First-principles data

Bi impurity at the Sigma 11 (332) symmetric tilt boundary about [1$\bar{1}$0] in fcc Cu, 1 solute atom per 1.20 nm²; RPBE (remark: only its sign in r2SCAN was checked against measurements); change in ideal work of separation per segregant atom, Rice-Wang thermodynamic model, segregant at its most favourable site on either fracture surface (negative if embrittling) -1.60 eV
MnP-type NiSi with Mn substituted on Si sites at the (111) twin boundary, 1 solute atom per 1.14 nm²; r2SCAN (remark: not checked against measurements; the cut leaves faces that lie above the crystal's plain ones); change in ideal work of separation per segregant atom, Rice-Wang thermodynamic model, segregant at its most favourable site on either fracture surface (negative if embrittling) -0.84 eV; change in work of separation per unit area (solute at its most stable site on either fracture surface) -0.12 J m-2; ΔE$_{seg}$,surf vs substitutional site in bulk NiSi, most stable site on either fracture surface, negative if bound -0.83 eV
substitutional Ta on the Al site at the NiAl(110)/Ru(0001) coincidence interface, 1 solute per 0.93 nm², 8:15 surface unit cell match, twist angle 30°, Ru strain -0.2% and -2.2%; PBEsol (remark: the same calculation in r2SCAN missed its lab check; an idealized interface, with no sites tried inside the Ru; the conductor would break within itself first); effect of solute on work of separation, per solute atom, Rice-Wang (positive = cohesion-enhancing, negative = embrittling), Ru-side fracture surface carrying the solute 2.37 eV
B interstitial at the Σ9 (221)/[1$\bar{1}$0] symmetric tilt GB in CsCl-type RuAl, 1 solute atom per 0.80 nm²; r2SCAN (remark: not checked against measurements; the fracture surfaces are metastable); change in ideal work of separation per segregant atom, Rice-Wang thermodynamic model, segregant at its most favourable site on either fracture surface (negative if embrittling) 0.02 eV; change in work of separation per unit area (solute at its most stable site on either fracture surface) 0.00 J m-2; segregation energy at the free surface for the solute in its preferred site on either fracture surface, zero at an interstitial site in bulk RuAl (negative = segregates) -1.76 eV